DFT results

MgCdCa2O4 [R3m] / hybrid DFT (HSE06) / effective mass of electrons: 0.39 m_e
ZrTiPt2Si2 [P-4m2] / sX-LDA (remark: doubtful) / effective mass of electrons: 0.86 m_e
IrSiTe [P21/c] / DFT (r2SCAN) / effective mass of electrons: 1.21 m_e
AgIn2BiI6 [R3] / DFT (PBEsol) / effective mass of electrons: 0.43 m_e